DFT results

Cu4ZrTe4 (I-42m) (on the lattice of Cu4TiTe4) was studied in HSE06, where its calculated band gap Eg equals 1.9 eV.